{"compound": "amorphous In-Ga-Zn oxide (In:Ga:Zn = 1:4:1)", "system": "O atom (bonded to 2 Ga and 1 Zn; 2.54 Å from the defect) at an O vacancy holding one H (charge -1; as H on metal; the missing O was bonded to 2 Ga and 1 Zn; nearest metals Ga at 1.3 Å, Ga at 1.7 Å, Zn at 2.1 Å, Ga at 3.0 Å and Ga at 3.5 Å)", "method": "DFT (r2SCAN)", "remark": "not checked against measurements; a learned potential made the glass; metals trap two of the electrons, and in HSE06 such forms are almost never as stable as charge +1; without the cell's charged background, about 0.2 eV higher per unit of positive charge; with the core hole its sign may differ", "O 1s binding energy shift in the initial-state approximation, relative to the O mean in the pristine film [eV]": -0.24, "O 1s binding energy shift without final-state effects, relative to the same atom in the absence of the defect [eV]": 0.16}
{"compound": "non-crystalline In–Ga–Zn oxide with [In]:[Ga]:[Zn] = 2:1:2", "system": "O vacancy (charge +2)", "method": "DFT (r2SCAN)", "remark": "not checked against measurements; a learned potential made the glass; without the cell's charged background, about 0.2 eV higher per unit of positive charge; with the core hole its sign may differ; some sites include a lasting rearrangement of the glass", "average over 31 defect sites of the mean initial-state O 1s core-level binding-energy shift of O atoms within 4 Å of the defect, relative to the same atoms without the defect [eV]": 0.18, "initial-state ΔEB(O 1s) (mean for the defect's O neighbors within 4 Å, referenced to the same atoms in the defect-free cell, lowest of 31 sites) [eV]": -0.28, "initial-state chemical shift of the O 1s binding energy (average for neighbouring O atoms up to 4 Å from the defect, relative to their own defect-free values, upper end of the range over 31 sites) [eV]": 0.48}